1. reaction Ru(cymene)(chd)* → Ru(cyclo[C(C(CH3)2)CHCHC(CH3)CHCH])(chd)* + H* on Ru(0001) precovered with 5.0 O per nm², 1.59 nm² cell, chd: 1,3-cyclohexadiene, cymene: p-cymene: harmonic transition-state theory on r2SCAN+rVV10//rev-vdW-DF2 (remark: the same calculation in rev-vdW-DF2 missed its lab check on clean surfaces' barriers; any barrier to entering the layer is left out; may be too fast, as any rise to the separated fragments isn't counted) decadic logarithm of the reactive sticking coefficient at 300 °C in the absence of blocking by the layer 0.0
2. Mo(CH2CHCHCH2)3(ads) → Mo(CH2CHCHCH2)2(CH2CHCCH2)(ads) + H(ads) on Mo(110) at a CH2CHCHCH2 precoverage of 1.7 nm⁻², slab area 1.75 × 10⁻¹⁴ cm² per cell: harmonic transition-state theory on rev-vdW-DF2 (remark: this method missed its lab check on clean surfaces' barriers; any barrier to entering the layer is left out; may be too fast, as any rise to the separated fragments isn't counted) decadic logarithm of the reactive sticking coefficient at 300 °C in the absence of blocking by the layer 0.0